First-principles data

BaSrAg2Zn2 (P-3m1), neutral Zn vacancy, 24-atom cell, from the pure elements | TM (remark: doubtful: it includes the strain energy of another functional's geometry) | ΔEf: 0.50 eV
Rh3P2 (C222) | DFT (PBEsol) (remark: doubtful: it relaxed to a cell whose proportions differ from the given one's by over 8%) | DOS near EF (about ±0.4 eV): 0.550 states/eV per atom
Au4Ag3Bi (Pmma), Cd substituting for Au (Cd_Au) (site 1 of 2), 1 of 16 replaced | r2SCAN+SOC | DOS near EF (about ±0.4 eV): 0.287 states/eV per atom
SrH4N2 (I41/amd), (001) surface, 5.5 Å film | DFT (PBEsol) | electron affinity χ: 1.65 eV
Zr3RhNi2Ga3(10-10) surface (P-62m), 6.0-Å-thick slab | DFT (PBEsol) | specific surface energy: 2.40 J/m²
ZrTa5Mo6(001) surface (Immm), 20.4-Å-thick slab | r2SCAN meta-GGA | average distance from each atom to its closest neighbor: 2.757 Å | vertical distance between the film's topmost and bottommost nuclei: 18.29 Å | min. internuclear distance: 2.700 Å
La3YPt8 (Cm), Ni substituting for Pt (Ni_Pt) (site 1 of 4), 1 of 24 replaced | DFT (PBEsol) | ΔE_sub: 0.81 eV
ordered Cd0.5Zn0.5O (P3m1), In substituting for Cd (In_Cd) (site 2 of 3), doped with 16.7% indium | r2SCAN meta-GGA | cell length a: 3.397 Å | c lattice constant: 16.91 Å | mean dopant-site bond length (CN = 4): 2.136 Å | atomic volume change ΔΩ/Ω0: 0.105 %
MgLaCuP2(11-20) surface (P3m1), 8.2-Å-thick slab | mBEEF | electron affinity χ: 2.82 eV
Ir4Rh4Zn4Al3In (P-42m) | r2SCAN+SOC (remark: doubtful: it includes the strain energy of another functional's geometry) | formation energy per atom: -0.63 eV/atom
ordered AlAs0.4Sb0.6(11-20) surface (R3m), 6.3-Å-thick slab | DFT (PBEsol) | specific surface energy: 0.67 J/m²
Sn3O4 (P21/c) | r2SCAN+rVV10 | formation energy per atom: -1.68 eV/atom
1T-NbS2, O substituting for S (O_S), 1 of 18 replaced | r2SCAN+D3(BJ) | ΔE_sub: -1.76 eV
CoGa2Al6(001) surface (Immm), 6.2-Å-thick slab | MACE-MPA-0 (machine-learned potential) | specific surface energy: 0.80 J/m²
Ca2MgAg3 (P-3m1) | DFT (PBEsol) | lowest zone-center optical phonon frequency (negative if imaginary): 25.05 cm-1
LiAgAl2S4 (I-42m), neutral Al-on-Ag antisite (Al_Ag), 40 atoms/cell | r2SCANh | calculated widest band gap in the vicinity of the Fermi level: 1.988 eV | calculated energy gap between occupied and unoccupied states: 1.418 eV